HSE06 predicts that the Zr_Al-Zr_Al complex in wurtzite AlN (charge +1, spin 1/2, about Cs symmetry, nucleus: Al with 4 N at 1.86 to 1.91 Å, 3.11 Å from the atom with the most spin) has a quadrupole coupling eQVzz/h of ²⁷Al of -3.41 MHz, a field-gradient asymmetry η of 0.51, a net spin on the atom (in its Voronoi cell) of 0.058 electrons, a net p spin on the atom (in its PAW sphere) of 0.004 electrons and a net d spin on the atom (in its PAW sphere) of 0.007 electrons.
HSE06 predicts that Al on Zr's site next to N on O's site in monoclinic ZrO2 in P21/c (charge -1, spin 1/2, on the O site with 3 Zr at a mean 2.09 Å, about C1 symmetry, nucleus: Al with 5 O at 1.86 to 2.10 Å and 1 N at 2.00 Å, part of the defect, 2.0 Å from the atom with the most spin) (remark: this charge is never the stable one) has a quadrupole coupling eQVzz/h of ²⁷Al of 4.16 MHz, a field-gradient asymmetry η of 0.34, a net spin on the atom (in its Voronoi cell) of -0.004 electrons, a net s spin on the atom (in its PAW sphere) of -0.004 electrons and a net p spin on the atom (in its PAW sphere) of -0.004 electrons.
DD-PBE0 on HSE06 geometries gives La on Al's site next to La on Al's site in alpha-Al2O3 in R-3c (charge -1, spin 1/2, about C1 symmetry, nucleus: Al with 6 O at 1.79 to 2.08 Å, 2.98 Å from the atom with the most spin) a quadrupole coupling eQVzz/h of ²⁷Al of 6.07 MHz and a net spin on the atom (in its Voronoi cell) of 0.038 electrons.
HSE06 predicts that the V_Mg-Al_Mg complex in B1 MgO (charge 0, spin 1/2, about Cs symmetry, nucleus: Al with 6 O at 1.91 to 2.06 Å, part of the defect, 3.58 Å from the atom with the most spin) (remark: HSE06, which gave the structure, may spread the hole too far; its structure isn't quite that of the measured centre) has a quadrupole coupling eQVzz/h of ²⁷Al of -2.10 MHz, a field-gradient asymmetry η of 0.36 and a net spin on the atom (in its Voronoi cell) of 0.000 electrons.
DD-PBE0 on HSE06 geometries predicts that the Al_Hf-Al_Hf complex in monoclinic HfO2 in P21/c, #14 (charge -1, spin 1/2, about C1 symmetry, nucleus: Al with 4 O at 1.84 to 1.88 Å, part of the defect, 2.62 Å from the atom with the most spin) (remark: this charge is never the stable one) has a quadrupole coupling eQVzz/h of ²⁷Al of 9.99 MHz and a net spin on the atom (in its Voronoi cell) of -0.007 electrons.
PBEsol on HSE06 geometries predicts that the Cl_C-Al_Si complex in 4H-SiC (4H polytype, charge -1, spin 1/2, on the hexagonal site of C and the quasi-cubic site of Si, about C1 symmetry, nucleus: Al with 3 C at 1.92 to 1.93 Å and 1 Cl at 2.25 Å, part of the defect, 3.8 Å from the atom with the most spin) has a quadrupole coupling eQVzz/h of ²⁷Al of 24.1 MHz and a net spin on the atom (in its Voronoi cell) of 0.000 electrons.
HSE06 gives Al on Y's site next to a vacancy of O in cubic Y2O3 in Ia-3 (charge +1, spin 1/2, on the Y site with 6 O at a mean 2.28 Å, about C1 symmetry, nucleus: Al with 4 O at 1.83 to 1.88 Å, part of the defect, 3.72 Å from the atom with the most spin) a quadrupole coupling eQVzz/h of ²⁷Al of 3.60 MHz, a field-gradient asymmetry η of 0.64, a net spin on the atom (in its Voronoi cell) of 0.026 electrons, a net s spin on the atom (in its PAW sphere) of -0.001 electrons and a net d spin on the atom (in its PAW sphere) of 0.001 electrons.
HSE06 gives Ag on Zn's site next to Al on Zn's site in wurtzite ZnO in P63mc (charge +1, spin 1/2, about C1 symmetry, nucleus: Al with 4 O at 1.75 to 1.79 Å, part of the defect, 3.46 Å from the atom with the most spin) a quadrupole coupling eQVzz/h of ²⁷Al of -3.15 MHz, a field-gradient asymmetry η of 0.50 and a net spin on the atom (in its Voronoi cell) of 0.000 electrons.